- Nb2Ti3Ge3 (P63/mcm, hexagonal): DFT-r2SCAN minimum Ti–Ge interatomic distance 2.57 angstrom, shortest Nb–Nb distance 2.65 angstrom
- HfTaP3O12 (R3c, rhombohedral): DFT-r2SCAN minimum P–O interatomic distance 1.51 angstrom, minimum Ta–O interatomic distance 1.95 angstrom, minimum Hf–O interatomic distance 2.04 angstrom
- C15H18BrNO4S (P21, monoclinic): r2SCAN+rVV10 minimum H–O interatomic distance 1.01 angstrom, minimum C–H interatomic distance 1.08 angstrom, minimum C–O interatomic distance 1.22 angstrom, minimum C–N interatomic distance 1.35 angstrom, shortest C–C distance 1.39 angstrom, minimum C–S interatomic distance 1.81 angstrom
- AgPrSb2 (P4/nmm, tetragonal): r2SCAN+rVV10 minimum Ag–Sb interatomic distance 2.86 angstrom, shortest Sb–Sb distance 3.08 angstrom, minimum Pr–Sb interatomic distance 3.24 angstrom
- SrZn6Ga2 (P4/mmm): DFT-r2SCAN minimum Zn–Ga interatomic distance 2.54 angstrom, shortest Zn–Zn distance 2.70 angstrom, minimum Sr–Ga interatomic distance 3.26 angstrom
- Sn2In2Ir3 (C2/m, monoclinic): DFT-r2SCAN shortest Ir–Ir distance 2.68 angstrom, minimum Ir–In interatomic distance 2.69 angstrom, minimum Ir–Sn interatomic distance 2.70 angstrom
- CrCaSi2O6 (C2/c, monoclinic): r2SCAN+U minimum Si–O interatomic distance 1.58 angstrom, minimum Cr–O interatomic distance 2.03 angstrom, minimum Ca–O interatomic distance 2.29 angstrom
- Ba3CaFe2O9 (P63/mmc): r2SCAN+U minimum Fe–O interatomic distance 1.79 angstrom, minimum Ca–O interatomic distance 2.25 angstrom, minimum Ba–O interatomic distance 2.90 angstrom
- HgNiCl5 (C2/c): r2SCAN+U+rVV10 minimum Ni–Cl interatomic distance 2.21 angstrom, minimum Hg–Cl interatomic distance 2.51 angstrom
- AlGaPt4Sc2 (Amm2, orthorhombic): DFT-r2SCAN minimum Pt–Al interatomic distance 2.54 angstrom, minimum Pt–Ga interatomic distance 2.54 angstrom, minimum Sc–Pt interatomic distance 2.85 angstrom
- SnMgDy (I4/mmm, tetragonal): DFT-r2SCAN minimum Mg–Sn interatomic distance 3.08 angstrom, minimum Dy–Sn interatomic distance 3.13 angstrom
- Pd3CeRb2S6 (Fmmm, orthorhombic): r2SCAN+rVV10 minimum Pd–S interatomic distance 2.34 angstrom, minimum Ce–S interatomic distance 2.75 angstrom, minimum Rb–S interatomic distance 3.27 angstrom